Computed values

According to r2SCAN+D3(BJ), La2GeBr2 (space group R-3m) has a volume of 33.4 Å³ per atom. At the DFT (PBEsol) level, the (101) surface plane of bismuth oxyselenide (Bi2O2Se) (space group I4/mmm, no. 139) (3.7 Å film) shows an electron affinity of 3.44 eV. According to DFT (PBEsol), the GaInPAs (010) surface (space group Cm, no. 8) (6.1 Å film) has a mean distance to the nearest neighbour of 2.429 Å, a distance between the film's outermost nuclei of 4.749 Å and a shortest distance between two atoms of 2.320 Å. According to revPBE+D3(BJ), the (111) surface of ceria (CeO2) (space group Fm-3m) (6.3 Å film) has a surface energy of 1.07 J/m². Experiment gives CeO2 (Fm-3m) a mean surface energy of 0.86 J/m² (surface enthalpy, hydrated surface, averaged over facets, calorimetry on nanoparticles). At the HSE06@PBE level, the Al2LiNaSe4 (010) surface (space group C2221, no. 20) (9.6 Å film) shows a calculated smallest direct gap of 2.060 eV. According to DFT (PBEsol), the rocksalt zinc oxide (001) surface (space group Fm-3m, no. 225) (17.1 Å film) has an ionization potential of 5.16 eV. In the lab, ZnO (P63mc) shows an ionisation energy of 7.7 eV (hole-blocking layer, quoted as HOMO level). At the DFT (PBE) level, dicalcium stannide (Ca2Sn) (space group Pnma, no. 62) shows a formation energy of -0.65 eV per atom. At the SevenNet-l3i5 (machine-learned potential) level, Mg3ZnTe4 (space group P-43m) shows an energy of mixing from ZnTe and MgTe in the F-43m structure of 6.854 meV/atom.